Within r2SCAN+rVV10, polar orthorhombic (Pca21) ZrO2 with Y on 6.25% of the cation sites and compensating vacancies on 1.56% of the O sites ((001) film at -2% biaxial strain, one quasi-random Zr30Y2O63 cell, uniform polarization reversal with the polar and spacer layers swapping roles) (remark: not checked against measurements) is found to have a ΔE_sw (switching barrier) of 37.2 meV per formula unit, a relative energy of the reversed state (initial state = 0, dopants not redistributed) of 22.3 meV per formula unit and a switched charge density along c divided by two (P_s) of 53.2 μC cm⁻².